gallium(II) telluride (Cmc2₁, No. 36) by r2SCAN+D4 => energy cost of exfoliation per unit area (ΔE_exf) 13.2 meV Å⁻², exfoliation energy without dispersion correction 3.1 meV Å⁻²
Ca₃Ag₈BeV₁₆O₄₈ (P1, No. 1) by DFT (PBEsol) => formation energy -2.10 eV/atom
MgSnF4 (P-1) by DFT (r2SCAN) => magnetic moment 0.00 μ_B/atom
Hg3BeTe4 (P-43m) by hybrid DFT (HSE06) => computed band-gap energy 0.93 eV